With HSE12s, we obtain for AlB8InP6Sb4 (Pm) a median optical transition energy E_med of 5.433 eV.

With HISS, we obtain for the (100) surface of YFeF6 (C2/m) (13.1 Å film) (remark: doubtful: it includes the strain energy of another functional's geometry) a surface energy of 1.04 J m-2.

With PBEsol, we obtain for Al substituting for Si in Pt2Co2SiGe (P4mm) (1 in 4) a substitution energy E_sub of 0.67 eV.

Calculations on AgAl5Ti (Cm) with r²SCAN yield a lattice constant a of 5.055 Å, a b-axis lattice constant of 2.921 Å, a cell parameter along the c axis of 15.63 Å, a ρ_calc of 4.207 g/cc, an average nearest-neighbor distance ⟨dNN⟩ of 2.777 Å and an average distance d_avg from Ag to the 6 nearest atoms of 2.770 Å.

With PBEsol, we obtain for C2PSnTi4 (P-6m2) a C33 of 320.7 GPa, a C44 of 133.0 GPa, an isotropic Poisson ratio (VRH) of 0.216, a polycrystalline longitudinal elastic wave velocity vl of 7.591 km s⁻¹, a vt (polycrystal) of 4.567 km s⁻¹ and a θD^el of 633.1 K.

Calculations on a neutral missing tellurium atom (v(Te)) (3-fold site) in SnTe8Ti4 (I-4m2) (26 atoms per supercell, pure elements as reference) with TM (remark: doubtful: it includes the strain energy of another functional's geometry) yield a formation energy E_f of 3.35 eV.

With optPBE-vdW, we obtain for the (11-20) Ga4HgSb4Te surface (R3m) (8.7 Å thin film) an electron affinity (EA) of 4.25 eV.

With r²SCAN, we obtain for phosphorus substituting for germanium (P(Ge)) in half-Heusler GeNiZr (F-43m) (1 out of 8) a substitution energy E_sub of -0.21 eV.

With HSE06, we obtain for a neutral missing magnesium atom (v(Mg)) in Cu2Ga2MgSc (P-3m1) (36-atom host supercell) an electronic DOS in a window of about ±0.4 eV centered on the Fermi energy of 0.392 states/eV per atom.

With r²SCAN, we obtain for the (100) SiTi2Zn5 surface (Pbam) (8.2 Å thin film) a surface energy of 1.95 J m-2.

With LDA, we obtain for a neutral missing tellurium atom (v(Te)) (4-fold site) in Hf2S5Sn2Te3 (Cm) (36-atom host supercell) an electronic DOS in a window of about ±0.4 eV centered on the Fermi energy of 0.219 states/eV per atom.

Calculations on ScSiTi (P4/nmm) with SCAN yield an electronic DOS in a window of about ±0.4 eV centered on the Fermi energy of 0.822 states/eV per atom.

Calculations on a neutral Sr vacancy in Sr2PtZn3Ga4 (P-4m2) (30-atom cell, from the pure elements) with PBEsol yield a formation energy E_f of 3.30 eV.

Calculations on germanium substituting for silicon (Ge(Si)) in orthorhombic PdSi (1 out of 16) with HSE12s yield an electronic DOS in a window of about ±0.4 eV centered on the Fermi energy of 0.225 states/eV per atom.

With HISS, we obtain for Al5Cu2GaIr8 (Amm2) a calculated bandgap energy of 0.00 eV.

Calculations on MnRh2Sc (Fm-3m) with PBEsol yield a cell volume per atom of 14.7 Å³ per atom.

Calculations on the (11-20) LaNiSb surface (P63/mmc) (4.4 Å thin film) with PBEsol yield a surface energy of 1.11 J m-2.

With r²SCAN, we obtain for a neutral Pd vacancy in BaPtPdIn2 (P4/nmm) (30-atom cell, from the pure elements) a formation energy E_f of 1.04 eV.

Calculations on the (11-20) surface of SrIrCoO6 (P312) (10.1 Å film) with LDA yield a net spin moment of 0.11 μ_B/atom.

With PBEsol, we obtain for sulfur substituting for nitrogen (S(N)) (site 2 of 3) in Hf3N6TiZr2 (P-3m1) (1 out of 24) an electronic DOS in a window of about ±0.4 eV centered on the Fermi energy of 0.322 states/eV per atom.

Calculations on gold substituting for platinum (Au(Pt)) in AgPt2 (I4/mmm) (1 out of 18) with HSE06 yield a substitution energy E_sub of -0.12 eV.

Calculations on the (100) N3TaZr surface (Pnma) (11.4 Å thin film) with HSE06 yield a calculated bandgap energy of 1.13 eV.

With r²SCAN, we obtain for AlCGaTi6 (F-43m) a net spin moment of 0.27 μ_B/atom.

With PET-OMat-S (machine-learned potential), we obtain for a neutral missing tellurium atom (v(Te)) in PtTe2 (Pa-3) (24-atom cell, Pt-rich growth conditions) a formation energy E_f of 0.47 eV.